Relaxed structures from a DFT study of Zn on Ga's site at the Ga core of the 30° Shockley partial in GaP (F-43m)

They can include metastable forms and reference structures, such as a clean host or a free molecule. Learned potentials proposed many of the starting structures, and made any amorphous part.

The defect in the dipole's cell (Ga287P288Zn, net moment 1 μB), relaxed in r2SCAN:
576
Lattice="20.6184 -18.908 0.9328 19.5518 18.908 -0.8187 0 0 15.4207" pbc="T T T"
P 12.015 9.044 -0.34
Ga 27.62 9.83 -0.275
P 16.534 5.896 -0.172
Ga 25.44 6.673 -0.19
P 18.739 9.033 -0.155
P 25.41 9.03 -0.198
Ga 14.259 9.824 -0.223
P 14.284 12.19 -0.202
P 21.069 2.741 -0.059
Ga 16.599 3.54 -0.106
Ga 23.286 3.528 -0.082
P 23.222 5.887 -0.139
Ga 18.766 6.674 -0.14
Ga 20.967 9.814 -0.149
P 20.968 12.175 -0.118
Ga 16.526 12.972 -0.13
Ga 23.189 12.958 -0.145
P 16.589 15.333 -0.052
P 23.211 15.318 -0.075
Ga 18.83 16.134 -0.024
P 12.472 -0.441 0.142
Ga 14.628 0.397 0.056
Ga 21.181 0.383 0.054
Ga 25.821 -2.752 0.24
Ga 12.493 -2.808 0.279
P 28.165 -6.676 0.394
P 30.419 -3.457 0.398
Ga 10.315 -6.059 0.451
Ga 30.405 -5.84 0.487
P 10.346 -3.744 0.457
P 8.068 -6.737 0.57
Ga 5.862 -2.79 0.687
Ga 32.687 -2.7 0.815
P 5.907 -0.412 0.822
Ga 3.759 0.424 0.924
P 39.634 -0.405 1.048
Ga 37.426 0.397 1.097
P 32.856 -0.35 1.191
P 4.059 2.772 1.153
Ga 6.328 3.542 1.219
P 6.384 5.904 1.32
Ga 33.16 3.6 1.428
P 33.198 5.951 1.471
Ga 8.638 6.661 1.502
P 9.214 -0.602 1.616
P 10.986 2.697 1.627
P 30.946 2.89 1.603
Ga 28.755 6.737 1.617
P 28.741 9.081 1.635
Ga 10.894 9.858 1.562
Ga 13.214 3.531 1.736
P 13.162 5.892 1.662
P 26.558 5.902 1.731
Ga 15.401 6.677 1.741
P 15.385 9.039 1.717
Ga 24.3 9.811 1.739
P 17.725 2.746 1.846
Ga 26.615 3.539 1.785
P 19.885 5.888 1.797
Ga 22.109 6.67 1.789
P 22.079 9.029 1.775
Ga 17.622 9.821 1.769
P 17.636 12.183 1.8
P 24.294 12.169 1.766
Ga 19.866 12.969 1.819
P 28.877 -0.393 1.905
P 24.405 2.746 1.851
Ga 19.949 3.529 1.857
P 19.917 15.331 1.896
Ga 22.143 16.13 1.88
P 15.652 -0.399 2.037
P 22.316 -0.406 1.987
Ga 11.305 0.374 1.996
Ga 17.864 0.392 1.998
Ga 24.524 0.386 1.959
P 18.007 -16.143 2.11
Ga 20.23 -15.345 2.082
P 20.231 -3.545 2.112
Ga 15.778 -2.758 2.136
Ga 22.455 -2.762 2.118
P 20.294 -12.984 2.161
Ga 15.86 -12.183 2.216
Ga 22.525 -12.198 2.174
P 15.866 -9.826 2.243
P 22.548 -9.836 2.203
Ga 24.783 -9.054 2.248
Ga 18.086 -9.045 2.202
P 18.065 -6.686 2.188
P 24.776 -6.692 2.224
Ga 20.288 -5.904 2.175
P 13.572 -3.56 2.223
P 26.97 -3.539 2.208
Ga 29.202 -2.712 2.249
Ga 30.934 0.629 2.229
Ga 13.611 -5.92 2.263
Ga 27.012 -5.9 2.294
Ga 9.189 -2.89 2.308
P 29.279 -9.867 2.395
Ga 11.417 -9.073 2.371
P 11.403 -6.723 2.399
P 31.532 -6.67 2.448
Ga 6.956 -5.961 2.512
Ga 33.784 -5.911 2.648
P 6.974 -3.608 2.561
Ga 7.214 0.391 2.629
P 33.836 -3.548 2.724
Ga 36.102 -2.777 2.816
P 2.731 -0.408 2.855
Ga 0.533 0.403 2.906
P 36.335 -0.417 3.011
Ga 34.141 0.365 3.089
P 7.499 2.71 3.134
P 34.247 2.755 3.313
Ga 32.096 6.721 3.42
Ga 9.779 3.445 3.479
Ga 29.887 3.695 3.548
P 9.774 5.835 3.461
P 29.858 6.02 3.542
P 12.015 9.042 3.516
Ga 12.013 6.663 3.564
Ga 14.257 9.827 3.632
Ga 27.63 9.837 3.58
P 14.35 2.742 3.706
P 27.728 2.757 3.708
P 16.528 5.889 3.684
P 23.229 5.89 3.716
Ga 18.761 6.672 3.716
Ga 25.447 6.681 3.663
P 18.74 9.033 3.699
P 25.416 9.039 3.657
Ga 20.969 9.818 3.706
P 14.278 12.194 3.655
P 20.979 12.181 3.735
Ga 16.52 12.971 3.729
Ga 23.203 12.969 3.709
P 21.077 2.744 3.795
Ga 16.589 3.529 3.753
Ga 23.292 3.53 3.772
P 16.576 15.332 3.813
P 23.256 15.335 3.777
Ga 18.814 16.13 3.836
P 19.005 -0.402 3.92
P 25.608 -0.406 3.922
Ga 14.475 0.392 3.935
Ga 21.212 0.387 3.907
Ga 27.805 0.374 3.853
P 21.331 -16.138 4.004
Ga 23.57 -15.34 4.019
Ga 19.115 -2.759 4.032
P 12.231 -0.417 4.041
Ga 16.902 -15.348 4.055
P 16.96 -12.983 4.128
P 23.64 -12.98 4.104
Ga 19.182 -12.195 4.097
P 19.198 -9.832 4.127
Ga 21.426 -9.049 4.127
P 21.41 -6.689 4.111
Ga 16.953 -5.906 4.118
Ga 23.642 -5.909 4.137
P 23.587 -3.55 4.067
P 16.901 -3.548 4.06
Ga 12.439 -2.771 4.138
Ga 25.817 -2.757 4.102
Ga 25.882 -12.2 4.17
P 25.915 -9.833 4.189
Ga 14.758 -9.05 4.183
P 14.737 -6.696 4.175
P 28.171 -6.668 4.247
P 30.44 -3.446 4.247
P 12.545 -9.843 4.265
Ga 28.159 -9.046 4.296
Ga 10.259 -5.901 4.315
Ga 30.413 -5.834 4.338
P 10.221 -3.509 4.327
P 8.06 -6.717 4.428
Ga 5.934 -2.789 4.536
P 6.186 -0.422 4.631
Ga 32.733 -2.735 4.658
Ga 3.939 0.397 4.746
Ga 31.013 0.624 4.717
P 39.584 -0.408 4.921
P 33.068 -0.412 5.042
Ga 37.385 0.4 4.982
P 4.089 2.76 4.997
Ga 6.346 3.532 5.059
P 6.394 5.898 5.163
Ga 33.189 3.612 5.266
P 33.209 5.959 5.328
P 30.993 2.869 5.426
Ga 8.643 6.662 5.35
Ga 10.894 9.861 5.416
P 10.943 2.673 5.506
P 13.15 5.875 5.521
Ga 28.755 6.736 5.493
P 28.741 9.08 5.496
Ga 13.193 3.507 5.601
Ga 26.612 3.541 5.624
P 26.557 5.904 5.586
Ga 15.393 6.668 5.596
Ga 22.109 6.669 5.641
P 15.382 9.032 5.57
P 22.077 9.028 5.63
Ga 17.62 9.816 5.623
Ga 24.298 9.807 5.594
P 24.288 12.164 5.626
P 17.729 2.747 5.697
P 24.404 2.745 5.708
Ga 19.952 3.53 5.71
P 19.885 5.888 5.65
P 17.638 12.178 5.652
Ga 19.869 12.968 5.67
P 19.923 15.33 5.742
Ga 22.15 16.135 5.721
P 15.671 -0.405 5.834
P 29.079 -0.339 5.755
Ga 17.876 0.392 5.819
Ga 24.52 0.387 5.84
Ga 20.224 -15.341 5.941
P 22.312 -0.405 5.859
P 17.998 -16.14 5.969
P 20.292 -12.98 6.017
Ga 22.522 -12.189 6.03
P 18.066 -6.684 6.049
Ga 20.289 -5.903 6.033
P 13.575 -3.566 6.045
P 20.232 -3.544 5.974
Ga 15.779 -2.762 5.975
Ga 22.456 -2.762 5.977
Ga 11.175 0.365 6.045
Ga 15.87 -12.178 6.071
P 15.869 -9.822 6.103
P 22.55 -9.828 6.058
Ga 18.089 -9.042 6.06
Ga 24.787 -9.046 6.105
P 24.786 -6.681 6.079
Ga 13.616 -5.925 6.103
Ga 27.025 -5.886 6.148
P 26.998 -3.519 6.059
Ga 29.237 -2.678 6.098
P 29.281 -9.865 6.248
Ga 11.418 -9.078 6.192
P 11.406 -6.729 6.19
P 31.53 -6.666 6.304
Ga 6.949 -5.97 6.379
Ga 9.156 -2.886 6.376
Ga 33.783 -5.912 6.512
P 6.949 -3.623 6.455
P 33.831 -3.549 6.601
P 2.765 -0.401 6.646
Ga 36.092 -2.767 6.684
Ga 0.562 0.404 6.716
Ga 7.082 0.409 6.683
P 36.287 -0.403 6.907
Ga 34.086 0.426 7
P 7.461 2.738 7.011
P 9.155 -0.595 7.062
P 34.243 2.789 7.18
Ga 9.755 3.465 7.348
P 9.765 5.847 7.319
Ga 32.091 6.73 7.274
Ga 29.901 3.592 7.385
P 29.877 5.952 7.39
Ga 12.009 6.667 7.419
P 12.014 9.044 7.369
Ga 27.62 9.83 7.435
P 16.533 5.896 7.539
Ga 25.44 6.672 7.52
P 25.41 9.029 7.512
Ga 14.26 9.822 7.487
P 14.286 12.187 7.509
P 14.373 2.742 7.559
P 27.719 2.773 7.56
Ga 16.598 3.54 7.604
Ga 23.287 3.529 7.628
P 23.222 5.887 7.571
Ga 18.765 6.675 7.571
P 18.739 9.034 7.555
Ga 20.966 9.815 7.561
P 20.967 12.175 7.592
Ga 16.527 12.97 7.582
Ga 23.188 12.959 7.566
P 23.21 15.319 7.636
Ga 27.914 0.423 7.664
P 21.07 2.742 7.651
P 16.592 15.331 7.662
Ga 18.833 16.133 7.688
P 18.967 -0.399 7.78
P 25.692 -0.392 7.758
Ga 14.626 0.397 7.766
Ga 21.183 0.384 7.766
P 21.34 -16.138 7.85
Ga 16.909 -15.341 7.919
Ga 23.579 -15.343 7.862
P 16.884 -3.542 7.916
P 23.602 -3.541 7.921
Ga 19.102 -2.756 7.887
P 12.471 -0.442 7.853
P 16.963 -12.978 7.986
P 23.644 -12.982 7.951
Ga 19.185 -12.192 7.955
Ga 25.888 -12.209 8.018
P 19.203 -9.83 7.983
P 25.916 -9.839 8.042
Ga 14.748 -9.047 8.039
Ga 21.43 -9.045 7.984
P 14.723 -6.688 8.033
P 21.418 -6.685 7.966
Ga 16.942 -5.902 7.974
Ga 23.65 -5.901 7.991
Ga 12.492 -2.808 7.989
Ga 25.836 -2.748 7.952
P 12.526 -9.822 8.121
P 28.169 -6.671 8.104
P 30.427 -3.45 8.11
Ga 28.159 -9.05 8.15
Ga 10.314 -6.059 8.161
Ga 30.409 -5.838 8.197
P 10.345 -3.743 8.167
P 8.068 -6.737 8.281
Ga 5.862 -2.789 8.398
Ga 32.701 -2.721 8.523
P 5.906 -0.411 8.532
Ga 3.758 0.424 8.636
P 39.648 -0.407 8.763
Ga 37.446 0.398 8.817
P 32.917 -0.37 8.889
P 4.058 2.773 8.863
Ga 6.328 3.542 8.929
P 6.384 5.904 9.03
Ga 33.184 3.613 9.144
P 33.204 5.96 9.183
Ga 8.638 6.661 9.212
P 9.213 -0.602 9.326
P 10.985 2.697 9.337
P 30.97 2.901 9.336
Ga 28.758 6.731 9.324
P 28.742 9.077 9.342
Ga 10.893 9.858 9.272
Ga 13.213 3.531 9.446
P 13.161 5.892 9.372
P 26.559 5.902 9.439
P 15.385 9.039 9.429
Ga 24.299 9.811 9.448
Ga 26.614 3.54 9.498
P 19.884 5.888 9.506
Ga 15.4 6.678 9.452
Ga 22.108 6.67 9.498
P 22.078 9.029 9.485
Ga 17.621 9.82 9.48
P 17.635 12.182 9.512
P 24.293 12.169 9.475
Ga 19.866 12.969 9.53
P 17.724 2.747 9.555
P 24.406 2.745 9.559
Ga 19.948 3.53 9.566
P 19.917 15.33 9.609
Ga 22.143 16.13 9.592
P 15.65 -0.399 9.747
P 22.329 -0.404 9.693
P 28.935 -0.386 9.67
Ga 11.304 0.374 9.706
Ga 17.861 0.392 9.706
Ga 24.543 0.387 9.666
P 18.013 -16.141 9.823
Ga 20.235 -15.343 9.794
P 20.234 -3.543 9.821
Ga 15.777 -2.758 9.845
Ga 22.459 -2.76 9.827
Ga 31.011 0.629 9.839
P 20.297 -12.982 9.872
Ga 15.867 -12.178 9.928
Ga 22.528 -12.196 9.884
P 22.55 -9.833 9.913
Ga 18.089 -9.042 9.913
P 18.067 -6.684 9.898
P 24.781 -6.688 9.934
Ga 20.291 -5.901 9.884
P 13.572 -3.56 9.933
P 26.984 -3.532 9.921
P 15.868 -9.822 9.954
Ga 24.786 -9.051 9.959
Ga 13.611 -5.92 9.973
Ga 27.018 -5.896 10.006
Ga 9.189 -2.89 10.018
Ga 29.225 -2.722 9.981
P 29.278 -9.867 10.105
Ga 11.417 -9.073 10.08
P 11.403 -6.723 10.108
P 31.531 -6.67 10.159
Ga 6.955 -5.96 10.222
P 6.973 -3.608 10.271
Ga 7.214 0.391 10.34
Ga 33.785 -5.917 10.359
P 33.838 -3.557 10.437
Ga 36.101 -2.777 10.529
P 2.733 -0.408 10.569
Ga 0.535 0.403 10.623
P 36.34 -0.417 10.721
Ga 34.153 0.382 10.806
P 7.499 2.71 10.844
P 34.253 2.765 11.033
Ga 32.096 6.723 11.133
Ga 9.779 3.445 11.19
P 9.774 5.834 11.172
P 29.858 6.017 11.249
P 12.014 9.042 11.226
Ga 29.876 3.691 11.276
Ga 12.012 6.663 11.274
Ga 14.257 9.827 11.345
Ga 27.631 9.835 11.288
P 14.35 2.742 11.416
P 27.719 2.761 11.423
P 16.528 5.889 11.395
P 23.229 5.89 11.424
Ga 18.761 6.672 11.427
Ga 25.446 6.682 11.372
P 18.74 9.032 11.41
P 25.416 9.04 11.366
Ga 20.969 9.817 11.416
P 14.276 12.194 11.369
P 20.979 12.18 11.446
Ga 16.519 12.971 11.441
Ga 23.204 12.969 11.42
P 21.075 2.744 11.502
Ga 16.588 3.529 11.463
Ga 23.289 3.53 11.48
P 16.573 15.332 11.526
P 23.256 15.334 11.488
Ga 18.811 16.13 11.548
P 19.004 -0.402 11.626
P 25.619 -0.405 11.629
Ga 14.474 0.392 11.645
Ga 21.211 0.387 11.609
Ga 27.818 0.387 11.599
P 21.332 -16.138 11.717
Ga 23.57 -15.341 11.73
Ga 19.115 -2.759 11.74
Ga 16.908 -15.344 11.769
P 16.963 -12.98 11.84
P 23.639 -12.981 11.815
Ga 19.184 -12.193 11.808
P 19.199 -9.831 11.837
Ga 21.427 -9.048 11.837
P 21.41 -6.688 11.821
Ga 16.953 -5.905 11.827
Ga 23.642 -5.908 11.847
P 16.901 -3.547 11.769
P 23.589 -3.549 11.776
Ga 12.439 -2.771 11.848
Ga 25.82 -2.758 11.815
P 12.231 -0.417 11.751
Ga 25.882 -12.201 11.88
P 25.914 -9.835 11.9
Ga 14.758 -9.05 11.893
P 14.737 -6.695 11.885
P 12.545 -9.842 11.975
Ga 28.158 -9.049 12.007
P 28.168 -6.673 11.96
Ga 10.259 -5.901 12.025
P 10.221 -3.509 12.037
P 30.438 -3.457 11.972
P 8.06 -6.718 12.136
Ga 30.409 -5.84 12.053
Ga 5.935 -2.79 12.246
P 6.187 -0.422 12.342
Ga 32.73 -2.732 12.364
Ga 3.94 0.397 12.458
P 39.577 -0.408 12.635
P 33.013 -0.41 12.689
Ga 37.376 0.397 12.698
P 4.089 2.759 12.709
Zn 30.977 0.623 12.758
Ga 6.346 3.531 12.769
P 6.393 5.897 12.874
Ga 33.17 3.62 12.983
P 33.21 5.967 13.04
P 30.98 2.889 13.141
Ga 8.643 6.661 13.061
Ga 10.893 9.859 13.128
P 10.943 2.673 13.217
P 13.15 5.875 13.232
Ga 28.754 6.738 13.202
P 28.74 9.082 13.204
Ga 13.194 3.507 13.311
Ga 26.602 3.547 13.341
P 26.554 5.908 13.295
Ga 15.393 6.668 13.307
P 15.382 9.032 13.282
P 22.078 9.027 13.34
Ga 17.62 9.816 13.334
Ga 24.298 9.807 13.304
P 24.288 12.163 13.336
P 17.729 2.747 13.407
P 24.396 2.745 13.415
Ga 19.952 3.529 13.419
P 19.886 5.888 13.36
Ga 22.11 6.668 13.351
P 17.638 12.178 13.362
Ga 19.869 12.968 13.38
Ga 22.15 16.135 13.431
P 15.672 -0.404 13.543
P 29.023 -0.366 13.503
Ga 17.877 0.391 13.527
Ga 24.504 0.385 13.539
P 19.923 15.33 13.452
P 22.3 -0.407 13.561
P 17.997 -16.142 13.683
Ga 20.222 -15.343 13.653
P 20.29 -12.982 13.729
Ga 22.52 -12.192 13.741
Ga 20.288 -5.903 13.743
P 20.229 -3.545 13.683
Ga 15.779 -2.762 13.685
Ga 22.453 -2.763 13.685
Ga 15.869 -12.174 13.783
P 15.87 -9.819 13.814
P 22.546 -9.832 13.769
Ga 24.783 -9.052 13.816
Ga 18.089 -9.041 13.771
P 18.065 -6.683 13.759
P 24.778 -6.69 13.79
Ga 13.616 -5.924 13.813
P 13.575 -3.566 13.755
P 26.982 -3.537 13.773
Ga 29.214 -2.692 13.817
Ga 11.176 0.365 13.756
Ga 11.418 -9.077 13.903
P 11.406 -6.728 13.9
Ga 27.015 -5.897 13.861
P 29.28 -9.867 13.958
P 31.528 -6.67 14.017
Ga 6.95 -5.971 14.089
Ga 9.157 -2.887 14.086
Ga 33.778 -5.906 14.224
P 6.949 -3.624 14.165
P 33.821 -3.542 14.314
Ga 36.081 -2.765 14.394
P 2.763 -0.401 14.357
Ga 0.558 0.403 14.428
Ga 7.083 0.409 14.394
P 36.248 -0.4 14.612
Ga 34.023 0.414 14.688
P 7.461 2.738 14.722
P 9.156 -0.595 14.773
P 34.227 2.78 14.886
P 9.765 5.847 15.03
Ga 32.086 6.731 14.986
Ga 9.756 3.465 15.059
Ga 29.887 3.609 15.086
P 29.867 5.965 15.104
Ga 12.009 6.666 15.13
P 14.374 2.742 15.269
P 27.707 2.771 15.265
Ga 27.844 0.411 15.361
P 18.965 -0.4 15.489
P 25.64 -0.399 15.465
P 21.34 -16.139 15.562
Ga 16.894 -15.348 15.627
Ga 23.578 -15.344 15.573
P 16.884 -3.543 15.627
P 23.591 -3.548 15.631
Ga 19.101 -2.757 15.597
P 16.958 -12.983 15.696
P 23.642 -12.983 15.662
Ga 19.18 -12.196 15.665
Ga 25.887 -12.211 15.729
P 19.199 -9.834 15.693
Ga 14.747 -9.046 15.75
Ga 21.426 -9.049 15.694
P 14.722 -6.688 15.743
P 21.412 -6.689 15.677
Ga 16.941 -5.902 15.685
Ga 23.643 -5.907 15.702
P 12.525 -9.821 15.832
P 25.914 -9.842 15.753
Ga 28.157 -9.053 15.861
